{"compound": "AlSb (aluminum antimonide)", "system": "+2% biaxial strain in (111), no Poisson relaxation", "method": "r²SCAN", "strain energy [meV per atom]": 9.830, "mean biaxial stress (tension positive) [GPa]": 2.543}
{"compound": "AgCd2InS4", "space_group": "I-42m", "system": "-4.5% biaxial strain parallel to (001)", "method": "GGA-PBEsol", "strain energy [meV per atom]": 15.90, "mean biaxial stress (tension positive) [GPa]": -2.392}